HISS+SOC predicts that orthorhombic francium copper oxide FrCuO(100) (Cmcm, No. 63) (9.1 Å thin film) has a calculated band-gap energy of 1.91 eV.
GGA-PBEsol predicts that tetragonal Cu$_2$HgS$_4$Si (I$\bar{4}$2m, No. 121) has a directionally averaged hole effective mass (harmonic mean) of 0.332 mₑ.